Calculated properties

Sn2AlLa9 in P4/mmm, Sb_Sn, 1 out of 4 by r2SCAN meta-GGA → substitutional energy -0.63 eV
VFe4AlSi2 in R-3m, Zr substituting for V, 1 in 4 by HSE06 hybrid DFT (remark: doubtful: it includes the strain energy of another functional's geometry) → substitutional energy 1.44 eV